Simulation summary

With HSEsol, we obtain for the O_N defect in V4N2PAs (space group P-6m2) (1 in 8) a density of states N(E) averaged over approximately EF ± 0.4 eV of 0.491 states/eV per atom. Calculations on the (001) surface of NaAsS2 (space group C2/c) (11.0 Å film) with rev-vdW-DF2 (remark: doubtful: it includes the strain energy of another functional's geometry) yield a surface formation energy of 0.3 J m⁻². With HISS, we obtain for the Ni_Co^0 defect in CoNiW2P4 (cobalt nickel tungsten phosphide) (space group P-3m1) (32-atom cell) a density of states N(E) averaged over approximately EF ± 0.4 eV of 0.212 states/eV per atom. Calculations on YBiO4 (yttrium bismuth oxide) (space group C2/c) with vdW-DF-C09 (remark: doubtful: it includes the strain energy of another functional's geometry) yield a ΔHf of -2.2 eV atom⁻¹. Calculations on a neutral O vacancy (site 2 of 4) in CaNbSi2O7 (space group C2) (33-atom cell, from the pure elements) with r²SCAN+D3(BJ)-ATM (remark: doubtful: it includes the strain energy of another functional's geometry) yield a defect formation enthalpy ΔHf of 5.6 eV. Calculations on the Ir_Co defect (next to 3 Ga and 6 Zr) in intermetallic Zr3Co2Ga4 (space group P-6) (1 in 6) with HSE06 yield a ΔE_sub of -1.8 eV. With HISS, we obtain for the V_Pd^0 defect (site 3 of 5) in intermetallic ZrPd12Bi3 (space group P4/mmm) (32-atom cell) (remark: doubtful: the average over energy may be far from the value at the Fermi level itself, and can even change the other way) a density of states N(E) averaged over approximately EF ± 0.4 eV of 0.394 states/eV per atom. With HSE12s, we obtain for the (100) surface of RbNa2SbO4 (space group I-42m) (8.9 Å film) a theoretical VBM–CBM gap of 4.5 eV. Calculations on the Ga_In defect (12-fold site) in intermetallic Sc3Rh2In4 (space group P-6) (1 in 12) with r²SCAN yield a ΔE_sub of -0.2 eV. Calculations on ZnN6 (space group C2) with r²SCAN yield a lattice parameter along the a axis of 10.97 angstrom, a lattice parameter b of 5.633 angstrom, a c-axis lattice parameter of 7.184 angstrom and a lattice parameter β (conventional cell) of 117.4 degrees. With LDA, we obtain for a sheet of Sb4Se3Te3 (space group Cm) (2 layers) (remark: doubtful) a conduction band minimum below the vacuum level of 4.9 eV. Calculations on the (001) surface of intermetallic Ag2Zn8Ga (space group C2/m) (6.3 Å film) with HISS (remark: doubtful: the k-mesh, or the interpolation on it, may be too coarse) yield a workfunction of 4.3 eV. With r²SCAN+D3(BJ)+SOC, we obtain for the (110) surface of intermetallic Ta5Rh4Pt (space group P4/mmm) (8.0 Å film) a density of states N(E) averaged over approximately EF ± 0.2 eV of 0.900 states/eV per atom. Calculations on Nb4Pd3PtGe4 (space group Pm) with HSEsol yield a theoretical VBM–CBM gap of 0.0 eV. With SOGGA, we obtain for intermetallic ScTi3Co6Ni2 (space group R3m) (remark: doubtful: it includes the strain energy of another functional's geometry) a ΔHf of -0.3 eV atom⁻¹. With SOGGA, we obtain for Ni2As (space group Fm-3m) (remark: without LO-TO splitting) a highest phonon wavenumber at q = 0 (without LO–TO splitting) of 277 cm-1. Calculations on intermetallic Rh4Cu (space group I4/m) with r²SCAN yield a lattice parameter along the a axis of 5.959 angstrom, a c-axis lattice parameter of 3.760 angstrom, a ρ_calc of 11.82 g/cm³, a mean nearest-neighbour distance of 2.648 angstrom and a min. internuclear distance of 2.647 angstrom. Calculations on the V_Rh^0 defect (site 1 of 3) in intermetallic SrLa2Rh9 (space group R-3m) (36-atom cell) with HSE06 yield a density of states N(E) averaged over approximately EF ± 0.4 eV of 0.662 states/eV per atom. Calculations on a sheet of InSb5Se4Te5 with HSE06 (remark: doubtful) yield a VBM depth below vacuum of 5.3 eV. Calculations on the Ir_Rh defect in intermetallic La7Rh3 (space group P6_3mc) (1 in 12) with r²SCAN yield a lattice parameter along the a axis of 10.09 angstrom, a c-axis lattice parameter of 6.650 angstrom, a mean distance between the dopant and its 9 nearest neighbours of 3.185 angstrom and a relative change in volume per atom of -0.043 %. With r²SCAN, we obtain for the Hf_Nb defect (8-fold site) in intermetallic Nb5W4 (space group I4/mmm) (1 in 15) a ΔE_sub of 0.4 eV. With r²SCAN, we obtain for Sc2Ag2SnS6 (space group C2/m) a directional harmonic mean hole mass ⟨1/mh*⟩⁻¹ of 0.710 m₀. With PBEsol, we obtain for Ga4AlN3P2 (space group C2) a min. internuclear distance of 1.925 angstrom. With HSE06, we obtain for a neutral Te interstitial in Pb6S2SeTe3 (space group C2) (36-atom cell, from the pure elements) a defect formation enthalpy ΔHf of 2.0 eV. With vdW-DF-C09, we obtain for Pt2BiSb (platinum bismuth antimonide) (space group P-6m2) a density of states N(E) averaged over approximately EF ± 0.4 eV of 0.504 states/eV per atom. Calculations on the Ag_In defect in intermetallic LaZnIn (space group P6_3mc) (1 in 8) with r²SCAN yield a lattice parameter along the a axis of 4.764 angstrom, a c-axis lattice parameter of 7.815 angstrom, a mean distance between the dopant and its 3 nearest neighbours of 2.742 angstrom and a relative change in volume per atom of -0.804 %. Calculations on the O_i^0 defect in LaCo2B2 (lanthanum cobalt boride) (space group I4/mmm) (25-atom cell, from the pure elements) with LDA (remark: doubtful: it includes the strain energy of another functional's geometry) yield a defect formation enthalpy ΔHf of -4.5 eV. Calculations on the Sb_Co defect in cubic Laves phase NbCo2 (25% Sb) with HSE06 yield a density of states N(E) averaged over approximately EF ± 0.4 eV of 0.684 states/eV per atom. With optB88-vdW, we obtain for intermetallic Sc5RhAg4 (space group P4/mmm) (remark: doubtful) a density of states N(E) averaged over approximately EF ± 0.2 eV of 0.881 states/eV per atom. With HISS, we obtain for the (11-20) surface of NaGeBiTe3 (space group P3m1) (10.8 Å film) a theoretical VBM–CBM gap of 1.3 eV. With DD-RSH-CAM, we obtain for Pb substituting for Li in Li2GeF6 (space group P42/mnm) (1 in 8) (remark: doubtful) a theoretical widest band gap in the vicinity of the Fermi level of 5.492 eV. With r²SCAN, we obtain for the Rh_Mg defect in magnesium germanium diphosphide (MgGeP2) (space group I-42d) (25% Rh) a lattice parameter along the a axis of 5.724 angstrom, a c-axis lattice parameter of 10.35 angstrom, a mean distance between the dopant and its 4 nearest neighbours of 2.298 angstrom and a relative change in volume per atom of -3.592 %.